{"formula": "ordered Mg0.8Zn0.2S", "sg": "R3m", "xc": "SevenNet-l3i5+D3(BJ) (machine-learned potential)", "ΔHf [eV/atom]": -1.37}
{"formula": "ScRhGaAl4", "sg": "P4/mmm", "xc": "r²SCAN", "ΔHf [eV/atom]": -0.69}
{"formula": "TiSiO4", "sg": "F-43m", "xc": "RPA@r²SCAN", "ΔHf [eV/atom]": -3.00}
{"formula": "ordered Mg0.75Cd0.25", "sg": "Pm-3m", "xc": "HSE", "remark": "doubtful: it includes the strain energy of another functional's geometry", "ΔHf [eV/atom]": -0.06, "experimental value": "Mg0.75Cd0.25 (DO19, P63/mmc): formation enthalpy = -0.0585 eV/atom"}
{"formula": "Li6Ag2B", "sg": "Fm-3m", "xc": "GGA-PBEsol", "ΔHf [eV/atom]": 0.22}
{"formula": "CaTi2Pt2", "sg": "I4/mmm", "xc": "r²SCAN+SOC", "ΔHf [eV/atom]": -0.90}
{"formula": "TiGeSi", "sg": "Imm2", "xc": "HSE", "ΔHf [eV/atom]": -0.30}
{"formula": "MgCuAl", "sg": "Cmcm", "xc": "r²SCAN+D3(BJ)", "remark": "doubtful: it includes the strain energy of another functional's geometry", "ΔHf [eV/atom]": -0.15}
{"formula": "ordered Ba0.5Sr0.5CuSF", "sg": "P4mm", "xc": "optB86b-vdW", "remark": "doubtful: it includes the strain energy of another functional's geometry", "ΔHf [eV/atom]": -2.23}
{"formula": "Sc2SnSiO7", "sg": "Cm", "xc": "MACE-MPA-0 (machine-learned potential)", "ΔHf [eV/atom]": -2.93}
{"formula": "Ca2SbPtN2", "sg": "Pmmm", "xc": "mBEEF", "ΔHf [eV/atom]": -0.52}
{"formula": "TaRu3", "sg": "P63/mmc", "xc": "SevenNet-0 (machine-learned potential)", "ΔHf [eV/atom]": -0.23}
{"formula": "NbWB", "sg": "Cmcm", "xc": "PET-MAD-S 1.6 (machine-learned potential)", "ΔHf [eV/atom]": -0.55}
{"formula": "ZrSnSe3Te", "sg": "P3m1", "xc": "OFR2", "remark": "doubtful: it includes the strain energy of another functional's geometry", "ΔHf [eV/atom]": -0.84}
{"formula": "Rb3BiF6", "sg": "R3", "xc": "GGA-PBEsol", "ΔHf [eV/atom]": -2.64}
{"formula": "KLaSe2", "sg": "P-3m1", "xc": "GGA-PBEsol", "ΔHf [eV/atom]": -1.74}